crystal	symmetry	case	theory	remark	result
amorphous HfO₂ film on a monolayer of WSe₂	-	Hf atom (bonded to 7 O at 1.78 to 2.57 Å; 1.8 Å from the defect's centre; 2.4 Å into the amorphous HfO2 from the interface) at an O dangling bond (backed by one Hf) (charge -1; 1.0 Å into the amorphous HfO2 from the interface) in a stack	PBEsol ΔSCF on HSE06+D3(BJ) geometries	atoms' shifts narrowly missed their lab check; one small model of the interface; the frozen core made Hf's shifts 21% too large in test molecules	hafnium 4f binding energy minus its average over the interior of the amorphous HfO₂ lacking the defect -1.37 eV; ΔE_init(Hf 4f) relative to the mean binding energy inside defect-free a-HfO₂ -1.42 eV; final-state contribution to the Hf 4f core-level shift relative to the mean line inside defect-free amorphous HfO₂ 0.05 eV
HfO₂ on Al₂O₃ (both amorphous)	-	Hf atom (bonded to 6 O at 2.02 to 2.41 Å; 2.2 Å from the defect's centre; 3.6 Å into the amorphous HfO2 from the interface) at an O vacancy (charge 0; 5.1 Å into the amorphous HfO2 from the interface) in a stack	HSE06 ΔSCF	atoms' shifts narrowly missed their lab check; one small model of the interface; the frozen core made Hf's shifts 21% too large in test molecules	hafnium 4f binding energy minus its average over the interior of the amorphous HfO₂ lacking the defect -0.49 eV
monoclinic hafnia	P2₁/c	S_O-La_Hf pair, charge -1, on the O site with 3 Hf at 2.04 to 2.14 Å, atom: Hf with 6 O at 2.06 to 2.23 Å and 1 S at 2.42 Å, 2.4 Å from the defect	r²SCAN ΔSCF	such values missed their lab check, which had only other elements; the frozen core may make Hf's shifts 10 to 20% too large	change in hafnium 4f binding energy from its perfect-crystal value -0.48 eV; initial-state contribution to the Hf 4f core-level shift relative to the perfect crystal -0.30 eV; core-hole screening component of the hafnium 4f XPS chemical shift vs. the defect-free crystal -0.18 eV
HfZrO4	Pc	Y on Hf's site next to a vacancy of O, polar orthorhombic phase, Hf and Zr in alternate (001) planes, charge -1, on the O site with 2 Hf at 2.12 to 2.24 Å and 2 Zr at 2.15 to 2.26 Å, atom: Hf with 6 O at 2.04 to 2.28 Å, 2.3 Å from the defect	PBEsol ΔSCF on r²SCAN geometries	such values missed their lab check, which had only other elements; the frozen core may make Hf's shifts 10 to 20% too large	change in hafnium 4f binding energy from its perfect-crystal value -0.67 eV
amorphous HfO₂ film on a monolayer of WS₂	-	Hf atom (bonded to 5 O at 2.00 to 2.29 Å and 1 Hf at 3.79 Å; 2.0 Å from the defect's centre; 5.5 Å into the amorphous HfO2 from the interface) at an O vacancy (charge 0; 4.2 Å into the amorphous HfO2 from the interface) in a stack	HSE06 ΔSCF on HSE06+D3(BJ) geometries	atoms' shifts narrowly missed their lab check; one small model of the interface; the frozen core made Hf's shifts 21% too large in test molecules	hafnium 4f binding energy minus its average over the interior of the amorphous HfO₂ lacking the defect -0.81 eV
β-silicon nitride	-	Oᵢ-Hf_Si pair, charge 0, atom: Hf with 5 N at 1.99 to 2.77 Å and 1 O at 2.03 Å, part of the defect	PBEsol ΔSCF on r²SCAN geometries	such values missed their lab check, which had only other elements; the frozen core may make Hf's shifts 10 to 20% too large	Hf 4f binding energy minus that of hafnium substituting for silicon in charge state 0 -0.06 eV
HfO₂ on InGaZnO₄ (both amorphous)	-	Hf atom (bonded to 6 O at 2.03 to 2.22 Å; bonded to the added O; 0.6 Å into the amorphous HfO2 from the interface) at interstitial O (charge -2; 1.1 Å into the amorphous InGaZnO4 from the interface) in a stack	HSE06 ΔSCF	atoms' shifts narrowly missed their lab check; one small model of the interface; includes a wider rearrangement of the stack; atoms move off their sites; the frozen core made Hf's shifts 21% too large in test molecules	Hf 4f binding energy shift with respect to the same atom without the defect -1.06 eV
Hf₀.₅Zr₀.₅O₂ on SiO₂ (both amorphous)	-	Hf atom (bonded to 6 O at 1.98 to 2.17 Å; 4.1 Å from the defect's centre; 3.3 Å into the amorphous Hf0.5Zr0.5O2 from the interface) at interstitial H (charge +2; spin moment 1 μB; 5.0 Å into the amorphous Hf0.5Zr0.5O2 from the interface) in a stack	r²SCAN ΔSCF on HSE06 geometries	atoms' shifts narrowly missed their lab check; one small model of the interface; the mean of any spin-split line; the frozen core made Hf's shifts 21% too large in test molecules	hafnium 4f binding energy minus its average over the interior of the amorphous Hf₀.₅Zr₀.₅O₂ lacking the defect -0.01 eV
HfO₂ on InGa₃Zn₂O₈ (both amorphous)	-	Hf atom (bonded to 8 O at 1.99 to 2.40 Å; 3.2 Å from the defect's centre; 2.9 Å into the amorphous HfO2 from the interface) at an O vacancy with added N (charge +4; spin moment 1 μB; 0.3 Å into the amorphous HfO2 from the interface) in a stack	r²SCAN ΔSCF on HSE06 geometries	atoms' shifts narrowly missed their lab check; one small model of the interface; the mean of any spin-split line; includes a wider rearrangement of the stack; atoms move off their sites; the frozen core made Hf's shifts 21% too large in test molecules	Hf 4f binding energy shift with respect to the same atom without the defect 0.33 eV